Calculated properties

At the hybrid DFT (HSE06) level, a free-standing 2D crystal of tin(IV) selenide (SnSe$_{2}$) shows an E$_{vac}$ − E$_{CBM}$ of 5.0 eV. At the rSCAN level, a free-standing 2D crystal of ZrSSe (on the lattice of PtSSe) shows an E$_{vac}$ − E$_{CBM}$ of 5.3 eV. According to HSE06@PBE, a free-standing 2D crystal of WMoSe$_{3}$Te (-0.75% uniaxial strain in its plane, at right angles to a shortest lattice vector) (remark: doubtful) has an E$_{vac}$ − E$_{CBM}$ of 3.6 eV. According to PBE+D3(BJ), a free-standing 2D crystal of indium monosulfide (InS) has an E$_{vac}$ − E$_{CBM}$ of 4.4 eV.